Calculated properties

compound, case, functional, remark, result
bare β-Ga₂O₃ (010) surface, "surface Ga atom (bonded to 3 O, and to Cl of the adsorbate; level with the adsorbate-free surface's top heavy atom) beside reacted BCl3 (split into BCl2 (on Ga and O) and Cl (on Ga)), coverage 0.73 per nm²", PBEsol ΔSCF on r2SCAN+rVV10 geometries, "its lab check passed, but had no case like this; the surface is metastable, as it has a lower form; other products may be lower", core-level Ga 2p3/2 binding-energy shift (relative to the substrate's own line) 1.05 eV
bare GaN(101̄0) surface, "surface Ga atom (bonded to 3 N, and to C of the adsorbate; 0.1 Å above the adsorbate-free surface's top heavy atom; one of 2 alike) beside intact adsorbed hexafluorobutadiene, coverage 1.01 per nm²", r2SCAN ΔSCF on r2SCAN+rVV10 geometries, "its lab check passed, but had no case like this", core-level Ga 2p3/2 binding-energy shift (relative to the substrate's own line) 0.28 eV; initial-state part of the Ga 2p3/2 shift (relative to the substrate's own line) 0.27 eV; final-state (screening) part of the Ga 2p3/2 shift (relative to the substrate's own line) 0.01 eV
bare GaAs(110) surface, "surface Ga atom (bonded to 3 As, and to O of the adsorbate; 0.4 Å below the adsorbate-free surface's top heavy atom) beside intact adsorbed RuO4, coverage 0.74 per nm²", HSE06 ΔSCF on r2SCAN+rVV10 geometries, "its lab check passed, but had no case like this; partly dissociated, with a bond stretched by over 18%; a bond of the surface opens", core-level Ga 2p3/2 binding-energy shift (relative to the substrate's own line) -0.41 eV
amorphous InGaZnO4 with 6.9 OH per nm², "surface Ga atom (bonded to 4 O, and to N of the adsorbate; 1.0 Å below the adsorbate-free surface's top heavy atom) beside the adsorbed product of the step O-Hf(NMe2)3* + H2O → O-Hf(NMe2)2(OH)* + HNMe2 (earlier: Hf(NMe2)4 binds at O-H and loses NMe2 as HNMe2), coverage 0.86 per nm²", PBEsol ΔSCF on r2SCAN+rVV10 geometries, "its lab check passed, but had no case like this; one small patch, and a learned potential made the glass; the surface is metastable, as it has a lower form; the product may have lower forms", core-level Ga 2p3/2 binding-energy shift (relative to the substrate's own line) 0.11 eV